## W (Im-3m), free-standing 0.67 nm thick (110) film, 3 atomic layers, with 7 H atoms/nm² adsorbed in an ordered layer on the top face, 300 K, current along [1-1-1]
r2SCAN results
remark: not checked against measurements
ballistic conductance per width (Fermi level shifted by -0.2 eV): 9.97 G₀/nm
ballistic conductance per width (Fermi level shifted by -0.1 eV): 9.19 G₀/nm
ballistic conductance per width (Fermi level shifted by +0.1 eV): 10.1 G₀/nm
ballistic conductance per width (Fermi level shifted by +0.2 eV): 10.7 G₀/nm

## AlPt (No. 198), freestanding 0.49-nm-thick (100)-oriented thin film, 4 atomic planes, Al/Pt-terminated top and bottom, each cut 0.92 Å above the next Al/Pt plane, 300 K, J ∥ higher-σ in-plane <100> axis
RPBE on rescaled r2SCAN geometries results
remark: not checked against measurements
ballistic conductance per width: 4.42 G₀/nm
ballistic conductance per cross-sectional area: 0.694 ×10¹⁵ S/m²
ratio to the bulk's ballistic conductance per area: 2.99
ratio to the bulk's conductivity (at the same constant relaxation time): 3.64

## MoP (No. 187), freestanding 1.11-nm-thick (0001)-oriented thin film, 7 atomic layers thick, Mo-terminated top and bottom, top side covered with 5.5 ordered H adatoms per nm², current in the [11-20] direction at 300 K
RPBE on rescaled r2SCAN geometries results
remark: not checked against measurements
ballistic conductance per width: 8.27 G₀/nm
ballistic conductance per cross-sectional area: 0.572 ×10¹⁵ S/m²
ratio to the bulk's ballistic conductance per area: 0.946
ratio to the bulk's conductivity (at the same constant relaxation time): 0.437
ratio to the clean film's ballistic conductance (along the same crystal direction): 0.895

## Cu (No. 225), freestanding 3.1-nm-thick (111)-oriented thin film, 15-atomic-layer slab, ordered H adsorption on the top side at a coverage of 9 × 10¹⁴ atoms/cm², conduction along [10-1] at 300 K
RPBE on rescaled r2SCAN geometries results
remark: not checked against measurements
ballistic conductance per width (Fermi level shifted by -0.2 eV): 32.3 G₀/nm
ballistic conductance per width (Fermi level shifted by -0.1 eV): 32.6 G₀/nm
ballistic conductance per width (Fermi level shifted by +0.1 eV): 31.6 G₀/nm
ballistic conductance per width (Fermi level shifted by +0.2 eV): 32.3 G₀/nm

## Co (No. 194), freestanding 0.2-nm-thick (0001)-oriented thin film, conduction along [11-20] at 300 K, thickness of 1 atomic plane
PBEsol results
remark: not checked against measurements
ballistic conductance per width (Fermi level shifted by -0.2 eV): 7.57 G₀/nm
ballistic conductance per width (Fermi level shifted by -0.1 eV): 7.87 G₀/nm
ballistic conductance per width (Fermi level shifted by +0.1 eV): 8.26 G₀/nm
ballistic conductance per width (Fermi level shifted by +0.2 eV): 8.32 G₀/nm

## NiSi (No. 62), freestanding 0.84-nm-thick (001)-oriented thin film, 12 atomic planes, both sides ending in Si 0.59 Å above the adjacent Ni plane as cut, ordered N overlayer adsorbed on the upper side at 5.9 atoms nm⁻², current in the [010] direction at 300 K
r2SCAN results
remark: not checked against measurements
ballistic conductance per width (Fermi level shifted by -0.2 eV): 6.82 G₀/nm
ballistic conductance per width (Fermi level shifted by -0.1 eV): 7.13 G₀/nm
ballistic conductance per width (Fermi level shifted by +0.1 eV): 6.82 G₀/nm
ballistic conductance per width (Fermi level shifted by +0.2 eV): 6.83 G₀/nm

## AlCo (No. 221), freestanding 0.8-nm-thick (110)-oriented thin film, 4-atomic-layer slab, ordered Cl adsorption on the top side at a coverage of 8.9 × 10¹⁴ atoms/cm², conduction along [1-10] at 300 K
PBEsol results
remark: not checked against measurements; the adsorbed atoms are so close that they probably repel and overlap
ballistic conductance per width (Fermi level shifted by -0.2 eV): 5.11 G₀/nm
ballistic conductance per width (Fermi level shifted by -0.1 eV): 4.19 G₀/nm
ballistic conductance per width (Fermi level shifted by +0.1 eV): 3.28 G₀/nm
ballistic conductance per width (Fermi level shifted by +0.2 eV): 2.99 G₀/nm

## Mo (No. 229), freestanding 1.78-nm-thick (110)-oriented thin film, thickness 8 ML, temperature 300 K, current direction [1-1-1]
RPBE on rescaled r2SCAN geometries results
remark: not checked against measurements
ballistic conductance per width (Fermi level shifted by -0.2 eV): 29.5 G₀/nm
ballistic conductance per width (Fermi level shifted by -0.1 eV): 29.8 G₀/nm
ballistic conductance per width (Fermi level shifted by +0.1 eV): 31.8 G₀/nm
ballistic conductance per width (Fermi level shifted by +0.2 eV): 34.1 G₀/nm

## NiSi2 (No. 225), freestanding 1.24-nm-thick (111)-oriented thin film, 12 atomic planes, both sides ending in Si 0.78 Å above the adjacent Ni plane as cut, ordered Cl overlayer adsorbed on the upper side at 8 atoms nm⁻², current in the [1-21] direction at 300 K
r2SCAN results
remark: not checked against measurements
ballistic conductance per width: 7.12 G₀/nm
ballistic conductance per cross-sectional area: 0.444 ×10¹⁵ S/m²
ratio to the bulk's ballistic conductance per area: 0.776
ratio to the bulk's conductivity (at the same constant relaxation time): 0.768
ratio to the clean film's ballistic conductance (along the same crystal direction): 0.905

## Rh (No. 225), freestanding 1.14-nm-thick (100)-oriented thin film, thickness 6 ML, temperature 300 K, current direction [011]
PBEsol on rescaled r2SCAN geometries results
remark: not checked against measurements
ballistic conductance per width (Fermi level shifted by -0.2 eV): 27.8 G₀/nm
ballistic conductance per width (Fermi level shifted by -0.1 eV): 27.9 G₀/nm
ballistic conductance per width (Fermi level shifted by +0.1 eV): 26.5 G₀/nm
ballistic conductance per width (Fermi level shifted by +0.2 eV): 27.6 G₀/nm

## Nb (Im-3m), free-standing 1.41 nm thick (110) film, 6 atomic layers, 300 K, current along [001]
RPBE on rescaled r2SCAN geometries results
remark: not checked against measurements
ballistic conductance per width (Fermi level shifted by -0.2 eV): 33.4 G₀/nm
ballistic conductance per width (Fermi level shifted by -0.1 eV): 31.5 G₀/nm
ballistic conductance per width (Fermi level shifted by +0.1 eV): 28.5 G₀/nm
ballistic conductance per width (Fermi level shifted by +0.2 eV): 26.2 G₀/nm

## Ir (Fm-3m), free-standing 1.16 nm thick (100) film, 6 atomic layers, with 6.7 H atoms/nm² adsorbed in an ordered layer on the top face, 300 K, current along [001]
r2SCAN results
remark: not checked against measurements
ballistic conductance per width (Fermi level shifted by -0.2 eV): 21.6 G₀/nm
ballistic conductance per width (Fermi level shifted by -0.1 eV): 20.4 G₀/nm
ballistic conductance per width (Fermi level shifted by +0.1 eV): 20.9 G₀/nm
ballistic conductance per width (Fermi level shifted by +0.2 eV): 21.1 G₀/nm